Simulation summary

BeZn3Te4 [P-4m2] by MS-B86bl -> calculated smallest direct gap 1.833 eV